First-principles data

When Al2AuTi3 (P4/mmm) (in the unit cell of Ti3CuAl2) is calculated with HSE12, the density of states within about 0.2 eV of the Fermi energy is 0.560 states/eV per atom. We ran PET-OMAD-S (machine-learned potential) on W3Nb2Ta (Amm2) (remark: without LO-TO splitting) and found that its highest optical phonon frequency at Γ is 227 cm^-1. We ran PBEsol on RhSrGe3 (I4mm) (P = 5 GPa) and found that its mean atomic volume is 19 Å³/atom. We ran PBEsol on Ti3ZrS8 (R-3m) and found that its formation enthalpy is -1.4 eV/atom.